{"formula": "reaction Rh(acac)(CO)2* + O* → Rh(acac)(CO)* + CO2* on Rh(211)", "case": "acac: acetylacetonate", "xc": "harmonic transition-state theory on r²SCAN+rVV10//rev-vdW-DF2", "remark": "the same calculation in rev-vdW-DF2 missed its lab check on barriers; the path may rise further; only an estimate, as no saddle converged; the slab's lower magnetic state isn't used", "log10 of the forward rate constant in s⁻¹ (200 °C, per site at unit coverages)": -8.4, "log10 of the forward rate constant in s⁻¹ (300 °C, per site at unit coverages)": -4.8, "log10 of the forward rate constant in s⁻¹ (400 °C, per site at unit coverages)": -2.2, "log10 of the backward rate constant in s⁻¹ (300 °C, per site at unit coverages)": -2.3}
{"formula": "elementary step CHCHCCCHCHC* + * → CCHCHC* + CHCHC* on Ir(211)", "xc": "harmonic transition-state theory on RPBE//rev-vdW-DF2", "log10 of the forward rate constant in s⁻¹ (200 °C)": -1.1, "log10 of the forward rate constant in s⁻¹ (300 °C)": 1.4, "log10 of the forward rate constant in s⁻¹ (400 °C)": 3.1, "log10 of the backward rate constant in s⁻¹ (300 °C, per site at unit coverages)": -6.2}
{"formula": "NH2 dissociation to NH + H on Ru(0001) with 5.9 preadsorbed NH per nm²", "case": "surface cell area 1.02 nm²", "xc": "harmonic transition-state theory on optB88-vdW//rev-vdW-DF2", "remark": "the same calculation in rev-vdW-DF2 missed its lab check on clean surfaces' barriers; the layer rearranges into a lower form than its reference; counts from the reactant's rearranged layer", "log10 of the forward rate constant in s⁻¹ (200 °C)": 4.0, "log10 of the forward rate constant in s⁻¹ (300 °C)": 5.6, "log10 of the forward rate constant in s⁻¹ (400 °C)": 6.7}
{"formula": "Ti(NH)* → Ti* + NH* step on nitrogen/titanium-terminated TiN(100)", "xc": "harmonic transition-state theory on optB88-vdW//rev-vdW-DF2", "remark": "the same calculation in rev-vdW-DF2 missed its lab check on barriers", "log10 of the forward rate constant in s⁻¹ (200 °C)": -10.9, "log10 of the forward rate constant in s⁻¹ (300 °C)": -6.9, "log10 of the forward rate constant in s⁻¹ (400 °C)": -4.0, "log10 of the backward rate constant in s⁻¹ (300 °C, per site at unit coverages)": 11.1}
{"formula": "HCl* → Cl* + H* on N-precovered Mo(110) (8.0 N/nm²)", "case": "surface cell area 1.12 nm²", "xc": "harmonic transition-state theory on rev-vdW-DF2", "remark": "this method missed its lab check on clean surfaces' barriers; an adsorbed state may be short-lived", "log10 of the forward rate constant in s⁻¹ (200 °C)": 6.7, "log10 of the forward rate constant in s⁻¹ (300 °C)": 7.7, "log10 of the forward rate constant in s⁻¹ (400 °C)": 8.3}
{"formula": "the reaction cyclo[C(CH3)CH2CH2CHCH]* → MeCpH* + H* on Si-terminated PtSi(011) (axes b < a < c)", "case": "MeCpH: 1-methylcyclopentadiene", "xc": "harmonic transition-state theory on RPBE//rev-vdW-DF2", "log10 of the forward rate constant in s⁻¹ (200 °C)": 4.7, "log10 of the forward rate constant in s⁻¹ (300 °C)": 6.3, "log10 of the forward rate constant in s⁻¹ (400 °C)": 7.5, "log10 of the backward rate constant in s⁻¹ (300 °C, per site at unit coverages)": 1.9}
{"formula": "MoOCl3* → MoOCl2* + Cl* on the Mo/N-terminated β-Mo2N(001) surface", "xc": "harmonic transition-state theory on rev-vdW-DF2", "remark": "this method missed its lab check on barriers; it probably has a faster way to split", "log10 of the forward rate constant in s⁻¹ (200 °C)": 8.9, "log10 of the forward rate constant in s⁻¹ (300 °C)": 9.6, "log10 of the forward rate constant in s⁻¹ (400 °C)": 10.1, "log10 of the backward rate constant in s⁻¹ (300 °C, per site at unit coverages)": 10.5, "log10 of the reaction probability per collision from the gas (300 °C)": 0.0}
{"formula": "the reaction Mo(CO)6* → Mo(CO)5* + CO* on Si-terminated hexagonal MoSi2(10-11)", "xc": "harmonic transition-state theory on RPBE//rev-vdW-DF2", "remark": "the reactant is unbound in this method, so this means little", "log10 of the forward rate constant in s⁻¹ (200 °C)": -2.9, "log10 of the forward rate constant in s⁻¹ (300 °C)": -0.4, "log10 of the forward rate constant in s⁻¹ (400 °C)": 1.4}
{"formula": "iPr-amd* + H2O* → HiPr-amd* + OH* on the Co(0001) surface", "case": "HiPr-amd: N,N'-diisopropylacetamidine, iPr-amd: N,N'-diisopropylacetamidinate", "xc": "harmonic transition-state theory on r²SCAN+rVV10//rev-vdW-DF2", "remark": "the same calculation in rev-vdW-DF2 missed its lab check on barriers", "log10 of the forward rate constant in s⁻¹ (200 °C, per site at unit coverages)": 8.7, "log10 of the forward rate constant in s⁻¹ (300 °C, per site at unit coverages)": 9.1, "log10 of the forward rate constant in s⁻¹ (400 °C, per site at unit coverages)": 9.3, "log10 of the backward rate constant in s⁻¹ (300 °C, per site at unit coverages)": 8.9}
{"formula": "the reaction Al(CH3CH(CH2)CH3)(CH2CHCH2)* → Al(CH2CHCH2)* + CH3CH(CH2)CH3* on Al/Ir-terminated IrAl(110)", "xc": "harmonic transition-state theory on optB88-vdW//rev-vdW-DF2", "remark": "the same calculation in rev-vdW-DF2 missed its lab check on barriers", "log10 of the forward rate constant in s⁻¹ (200 °C)": 2.7, "log10 of the forward rate constant in s⁻¹ (300 °C)": 4.4, "log10 of the forward rate constant in s⁻¹ (400 °C)": 5.6, "log10 of the backward rate constant in s⁻¹ (300 °C, per site at unit coverages)": 8.3}
{"formula": "the reaction SiCl3N(CH3)2* → SiCl2N(CH3)2* + Cl* on Si-terminated NbSi2(10-12)", "xc": "harmonic transition-state theory on RPBE//rev-vdW-DF2", "remark": "the reactant is unbound in this method, so this means little", "log10 of the forward rate constant in s⁻¹ (200 °C)": 1.9, "log10 of the forward rate constant in s⁻¹ (300 °C)": 3.6, "log10 of the forward rate constant in s⁻¹ (400 °C)": 4.8}
{"formula": "reaction CH3O(a) → HCHO(a) + H(a) on IrSi(011), Si termination, b < a < c axis convention", "xc": "harmonic transition-state theory on rev-vdW-DF2", "remark": "this method missed its lab check on barriers", "log10 of the forward rate constant in s⁻¹ (200 °C)": -0.1, "log10 of the forward rate constant in s⁻¹ (300 °C)": 1.9, "log10 of the forward rate constant in s⁻¹ (400 °C)": 3.4, "log10 of the backward rate constant in s⁻¹ (300 °C, per site at unit coverages)": 5.3}
{"formula": "the reaction SiF2CH3* → SiFCH3* + F* on Si-terminated C54-TiSi2(111)", "xc": "harmonic transition-state theory on r²SCAN+rVV10//rev-vdW-DF2", "remark": "the same calculation in rev-vdW-DF2 missed its lab check on barriers", "log10 of the forward rate constant in s⁻¹ (200 °C)": 8.4, "log10 of the forward rate constant in s⁻¹ (300 °C)": 9.1, "log10 of the forward rate constant in s⁻¹ (400 °C)": 9.6, "log10 of the backward rate constant in s⁻¹ (300 °C, per site at unit coverages)": 11.7}
{"formula": "TiBr3* -> TiBr2* + Br* on γ-TiAl(110) with Al termination", "xc": "harmonic transition-state theory on optB88-vdW//rev-vdW-DF2", "remark": "the same calculation in rev-vdW-DF2 missed its lab check on barriers", "log10 of the forward rate constant in s⁻¹ (200 °C)": 9.1, "log10 of the forward rate constant in s⁻¹ (300 °C)": 9.7, "log10 of the forward rate constant in s⁻¹ (400 °C)": 10.1, "log10 of the backward rate constant in s⁻¹ (300 °C, per site at unit coverages)": 11.6}
{"formula": "reaction Al(iPr-amd)I* → Al(iPr-amd)* + I* on Al-terminated θ-CuAl2(001)", "case": "iPr-amd: N,N'-diisopropylacetamidinate", "xc": "harmonic transition-state theory on optB88-vdW//rev-vdW-DF2", "remark": "the same calculation in rev-vdW-DF2 missed its lab check on barriers", "log10 of the forward rate constant in s⁻¹ (200 °C)": 8.0, "log10 of the forward rate constant in s⁻¹ (300 °C)": 8.8, "log10 of the forward rate constant in s⁻¹ (400 °C)": 9.4, "log10 of the backward rate constant in s⁻¹ (300 °C, per site at unit coverages)": 11.6}
{"formula": "Hf(NH2)Br* → Hf(NH2)* + Br* on Hf/N-terminated HfN(100)", "xc": "harmonic transition-state theory on RPBE//rev-vdW-DF2", "remark": "the program warned about an electronic state", "log10 of the forward rate constant in s⁻¹ (200 °C)": 2.3, "log10 of the forward rate constant in s⁻¹ (300 °C)": 4.1, "log10 of the forward rate constant in s⁻¹ (400 °C)": 5.4, "log10 of the backward rate constant in s⁻¹ (300 °C, per site at unit coverages)": 10.8}